Computed values

Sr4OCl6 (P63mc) by r2SCAN+rVV10 → formation energy from the elements -3.00 eV atom⁻¹
F6MnTi (Fm-3m, cubic) by r2SCAN+U → formation energy from the elements -3.41 eV atom⁻¹
ClLuMoO4 (P-1, triclinic) by r2SCAN meta-GGA → formation energy from the elements -2.70 eV atom⁻¹
FeOCl-type BrNTi by r2SCAN+rVV10 → formation energy from the elements -1.64 eV atom⁻¹